Computed values

monoclinic GaBiTe₂ in C2/m, No. 12 was studied in SG4, where its volume equals 29.0 Å³/atom.
Within rev-vdW-DF2, trigonal Zr₂S₃Te in P3m1, No. 156 (remark: without LO-TO splitting) is found to have a top optical phonon of 327 cm-1.
Within WC, trigonal SrCa₂F₆ in P3̄1m, No. 162 (+0.8% (0001) biaxial strain) is found to have a volume of 16.7 Å³/atom.
Within rev-vdW-DF2, trigonal Hf₃S₃Se₂Te in P3m1, No. 156 (+1.5% (0001) biaxial strain) is found to have a volume of 24.9 Å³/atom.